Q: What does r²SCAN+rVV10 give for a film of SrBi₂Ta₂O₉ (110) (Cmc2₁) on CuGaSe₂ (101) (I4̄2d)?
A: The work of separation is 0.701 J/m², the shortest distance across is 1.86 Å and the interface dipole is -0.743 eV.

Task: estimate the r²SCAN+rVV10 result for orthorhombic CaBi₂ (041) (Cmcm).
Answer: surface energy 0.64 J/m²

Task: estimate the r²SCAN+rVV10 result for a film of Ru (0001) (P6₃/mmc) on KBr (100) (Fm3̄m) (remark: this method failed a lab check: work of separation).
Answer: work of separation 0.513 J/m²

Task: estimate the r²SCAN+rVV10 result for a film of MnPd (001) (P4/mmm) on Sb₂Se₃ (101) (Pnma), fit 2.
Answer: shortest distance across 2.43 Å and interface dipole -0.753 eV

Task: estimate the r²SCAN+rVV10 with HSE06 band edges result for InP (100) (F4̄3m) covered by ZnIn₂Se₄ (100) (I4̄).
Answer: valence offset (film less substrate) -0.281 eV and conduction offset (film less substrate) 0.153 eV

Q: What does r²SCAN+rVV10 give for a film of Nb₃Ge (110) (Pm3̄n) on AlSb (110) (F4̄3m) (remark: this method failed a lab check: work of separation)?
A: The work of separation is 3.08 J/m².

Task: estimate the r²SCAN result for orthorhombic La₃ThAs₄ (Cmmm).
Answer: formation energy -1.80 eV per atom

Task: estimate the r²SCAN result for a LaPt gate electrode on Al₂O₃ (remark: a learned potential made the glass).
Answer: work function of the parted electrode 2.54 eV and unrelaxed work of separation 2.27 J/m²